Q: What does r²SCAN+rVV10 give for C₁₀H₁₀At₂N₂Pd [C2/m, no. 12] (remark: doubtful)?
A: The electron effective mass is 0.47 mₑ.

Q: What does MACE-MPA-0 (machine-learned potential) give for InCuO [Cmme, no. 67]?
A: The lowest optical phonon frequency at Γ (imaginary shown as negative) is -37.13 cm⁻¹.

Q: What does MACE-MPA-0 (machine-learned potential) give for TiZnAl [P6₃/mmc, no. 194]?
A: The formation energy is -0.31 eV atom⁻¹.

Task: estimate the DFT (PBEsol) result for TiRhCu₂Ni₂ [Imm2, no. 44].
Answer: bulk modulus K 209 GPa

Task: estimate the DFT (PBEsol) result for Sr₂NiAuAl₄ [Amm2, no. 38] (under biaxial strain of -3% in the (001) plane).
Answer: calculated E_gap 0.00 eV

Q: What does WC give for InAl₂ [P-3m1, no. 164] (under biaxial strain of -2% in the (0001) plane)?
A: The lowest optical phonon frequency at Γ (imaginary shown as negative) is 41.30 cm⁻¹.

Q: What does r2SCAN meta-GGA give for Zr₃Ti₃C₂N₄ [Pmm2, no. 25]?
A: The formation energy is -1.65 eV atom⁻¹.

Task: estimate the optB88-vdW result for RbKZnTe [F-43m, no. 216].
Answer: elastic constant C44 9.58 GPa, Poisson's ratio (Voigt–Reuss–Hill average) 0.269, polycrystalline P-wave velocity 2.723 km/s, vt (polycrystal) 1.530 km/s and Debye temperature from elastic constants 152.5 K

Q: What does DFT (PBEsol) give for Ni₁₀Au₂In₃Bi [Pmmm, no. 47]?
A: The V/N is 13.7 A^3/atom.

Task: estimate the PBE0 result for Cu₂CdSnS₂Se₂ [P1, no. 1] (P1 site ordering, fraction of unlike pairs = 50%) (remark: doubtful: it includes the strain energy of another functional's geometry).
Answer: energy per atom referenced to the C2 atomic arrangement 21.60 meV per atom

Task: estimate the HSEsol result for CdMg₅S₆ [P3m1, no. 156].
Answer: calculated E_gap 3.32 eV

Task: estimate the r2SCAN meta-GGA result for Li₂YbYF₈ [I-4, no. 82] (remark: doubtful).
Answer: orientationally averaged effective hole mass (harmonic average) 8.082 mₑ